DFT results

According to r2SCAN meta-GGA, ordered TiMnCoGe$_{0.5}$Si$_{0.5}$ in P$\bar{4}$m2, No. 115 has an electrons per atom (filled shells, Ge 4s) of 1.3, a band centre from the valence band top (filled shells, Ge 4s) of -10.21 eV, an electrons per atom (filled shells, Ge 4p) of 3.2, a band centre from the valence band top (filled shells, Ge 4p) of -4.49 eV, an electrons per atom (filled shells, Si 3p) of 3.1 and a band centre from the valence band top (filled shells, Si 3p) of -4.41 eV.
At the r2SCAN meta-GGA level, VCr$_3$Mn$_2$ in Cm, No. 8 shows an elastic constant (C46) of 2.0 GPa.
At the r2SCAN meta-GGA level, CaPd$_4$Si$_4$ in P4$_2$/nmc, No. 137 shows a formation energy of -0.6 eV per atom.
According to r2SCAN meta-GGA, La3Co2Ni4 in C2/m (remark: metallic, and in good metals electrons carry most of the heat) has a bulk over shear modulus of 2.95, a longitudinal sound speed of 4.15 km/s, a transverse sound speed of 2.01 km/s, a mean sound speed of 2.25 km/s, a Debye temperature of 250 K and a minimum lattice thermal conductivity of 0.63 W/(m K).
According to r2SCAN meta-GGA, Fr$_4$CuSi$_2$O$_7$ in P$\bar{1}$, No. 2 has a Neel temperature of 1.1 K, a mean field temperature of 2.0 K, a Curie Weiss temperature of -2.2 K, a magnon bandwidth of 1.2 meV, a fastest magnon speed of 1.2 km/s and a slowest magnon speed of 0.20 km/s.
According to r2SCAN meta-GGA, UOs$_2$Zn$_{20}$ in Fd$\bar{3}$m, No. 227 has a magnetic moment of 0.0 μB per atom.
According to r2SCAN meta-GGA, CuAlGeS$_4$ in I$\bar{4}$, No. 82 has an elastic constant (C11) of 74.4 GPa, an elastic constant (C12) of 28.0 GPa, an elastic constant (C13) of 44.7 GPa, an elastic constant (C33) of 85.0 GPa, an elastic constant (C44) of 45.3 GPa and an elastic constant (C66) of 36.7 GPa.
According to r2SCAN meta-GGA, Ti$_3$V$_2$Ga$_6$ in Pmmn, No. 59 has a states at the Fermi level per eV per atom of its element (Ti 3d) of 1.14, a states at the Fermi level per eV per atom of its element (V 3d) of 0.99, a states at the Fermi level per eV per atom of its element (Ga 4s) of 0.016 and a states at the Fermi level per eV per atom of its element (Ga 4p) of 0.16.
At the r2SCAN meta-GGA level, NiPt$_3$Si$_4$ in P2$_1$/m, No. 11 shows a formation energy of -0.6 eV per atom.
According to r²SCAN+U, Ce$_2$MnO$_4$ in Fd$\bar{3}$m, No. 227 has an electron effective mass of 0.57 electron masses.
At the r2SCAN meta-GGA level, YbPtAl in Pnma shows a bulk modulus of 106 GPa.
At the r2SCAN meta-GGA level, Cu$_9$Se$_8$ in P1, No. 1 shows a formation energy of -0.2 eV per atom.